Formula, Space group, Case, Method, Remark, Result, experiment
θ-TaN, -, "(11-20) face, 5.9 Å thin film", DFT-PBEsol, -, surface energy 3.40 J/m2, -
ordered Ga0.5Al0.5P, #115, "neutral Ga-site vacancy, pure-element reservoirs, 32-atom supercell", MS2, doubtful: it includes the strain energy of another functional's geometry, formation energy 4.70 eV, -
L12 FePd3, -, "Mn on the Fe site, doped with 12.5% manganese", DFT (r2SCAN), -, density of states within about 0.4 eV of the Fermi level 0.712 states/eV per atom; spin polarisation near the Fermi level -39.37 %; net spin moment of the cell 35.37 μB; largest spin moment on one atom 4.106 μB, -
K4BePAs, #160, "(11-20) face, 14.2 Å thin film", DFT (LDA), doubtful: it includes the strain energy of another functional's geometry, surface energy 0.43 J/m2, -
Ge5C3, #215, -, DFT-PBE, -, transverse speed of sound in a polycrystal 4.089 km/s; elastic Debye temperature 547.0 K, -
Ga2InP2As, #8, "neutral P-site vacancy, pure-element reservoirs, 30-atom supercell", DFT (r2SCAN), doubtful: it includes the strain energy of another functional's geometry, formation energy 3.44 eV, -
rock-salt AgBr, #225, -, DFT-PBE, -, shear modulus (Hill average) 8.62 GPa; Young's modulus (Hill average) 24.09 GPa; elastic constant C11 53.04 GPa; elastic constant C12 31.82 GPa; elastic constant C44 7.50 GPa; Poisson's ratio (Hill average) 0.397, "shear modulus 8.7 GPa (isotropic-solid value), Young's modulus 25.3 GPa, C11 56 GPa (single crystal, 298 K), C12 33 GPa (single crystal, 293 K, ultrasonic), C44 7.2 GPa (single crystal, 293 K, ultrasonic), Poisson's ratio 0.399 (rock salt, single crystal, 300 K, Hill average of measured single-crystal constants, ultrasonic pulse)"
AgCuIn4, #97, "(100) face, 13.5 Å thin film", DFT (r2SCAN), -, density of states within about 0.2 eV of the Fermi level 0.380 states/eV per atom, -